First-principles data

crystal, space group, system, functional, remark, result
the aqueous cleavage of the Zr-O bond of Zr(OH)3-OZr(OH)3 (a cluster model of ZrO2) by HF2⁻, -, "6 further explicit waters, etchant at 1 mol/L, a path on which the metal first binds the new group", LC-ωPBE-D3(BJ)/SMD//B3LYP-D4, "this method missed its lab check; includes the metal's uptake of water; the metal may hold too few waters; forms with a further bridge, which can be much lower, were left out", "Gibbs energy of the reactant complex relative to the separated reactants (25 °C) -103.7 kJ/mol; Gibbs energy of the first transition state relative to the separated reactants (Zr-F forms, 25 °C) -71.1 kJ/mol; Gibbs energy of the first intermediate relative to the separated reactants (with the bond whole and a new group other than water on the metal, 25 °C) -131.6 kJ/mol; Gibbs energy of the second transition state relative to the separated reactants (Zr-F forms, 25 °C) -99.3 kJ/mol; Gibbs energy of the second intermediate relative to the separated reactants (with the bond whole and a new group other than water on the metal, 25 °C) -156.4 kJ/mol; Gibbs energy of the third transition state relative to the separated reactants (Zr-O forms and Zr-O breaks, 25 °C) -96.7 kJ/mol"
an N dangling bond (backed by three Ga) with S in place of the N near the interface of Al2O3 on GaN(0001), -, "1.3 Å into the GaN from interface 2, the N face, (000-1), of GaN against Al2O3", HSE06 hybrid DFT, one site in one model; not checked against measurements, passivation reaction energy (negative if exothermic) exchanging atoms with orthorhombic S8 and N2 molecules (Fermi level at mid-gap of GaN) -1.85 eV
atomic S on the Si-terminated tetragonal WSi2(112) surface, -, "1.2 S atoms/nm², most stable site", r²SCAN+rVV10 on rescaled rev-vdW-DF2 geometries, the same calculation in rev-vdW-DF2 missed its lab check on pure metals, "adsorption energy (S taken from gaseous H2S minus H2, negative if exothermic) -1.34 eV"
zinc-blende AlAs, F-43m, "In migration by the interstitial mechanism, path: the lowest for long-range travel, charge +3", r2SCAN meta-GGA, a rival form or path lies close; not checked against measurements, lowest principal value of the saddle's elastic dipole less the ground state's orientation average (positive if it expands the crystal) -4.5 eV; middle principal value of the saddle's elastic dipole less the ground state's orientation average (positive if it expands the crystal) -1.8 eV; highest principal value of the saddle's elastic dipole less the ground state's orientation average (positive if it expands the crystal) 3.7 eV
a regular Si-Si bond near the interface of SiO2 on Si(001) (model 3), -, "1.6 Å into the Si from interface 1, total charge 0, reaction: Si-Si + NH3 → Si-NH2 + H-Si", r²SCAN+rVV10, one path at one site in one model; not checked against measurements, reaction energy (final less initial state) 1.07 eV
surface reaction CHNH2_ads → NH2_ads + CH_ads at the Al/Ru-terminated (110) surface of RuAl, -, -, harmonic transition-state theory on r²SCAN+rVV10//rev-vdW-DF2, the same calculation in rev-vdW-DF2 missed its lab check on barriers; the slab's lower magnetic state isn't used, "log10 of the forward rate constant in s⁻¹ (200 °C) 9.6; log10 of the forward rate constant in s⁻¹ (300 °C) 10.3; log10 of the forward rate constant in s⁻¹ (400 °C) 10.8; log10 of the backward rate constant in s⁻¹ (300 °C, per site at unit coverages) 2.2"
unsupported 6-cation-layer (100) slab cleaved from ferroelectric o-HfO2 (Pca21), -, "polar axis c, 1×2 cell, bare, doped with 1 N for O and 1 F for O per 51 Å² cell, dopants in the second cation layer", r²SCAN+rVV10, not checked against measurements; the doped film is only metastable, solution energy (taking up HF and NH3 and giving off H2O) 1.927 eV per N; change on doping in the vacuum-level step (face near the dopants minus far face) -0.42 eV
bixbyite In2O3, Ia-3, "interstitial N, net spin 0 μB at charge +3 and 1 μB at charge +2", r2SCAN meta-GGA, -, mass-weighted displacement ΔQ between the charge states (+3/+2) 5.48 amu^½ Å; largest displacement of an atom between the charge states (+3/+2) 0.71 Å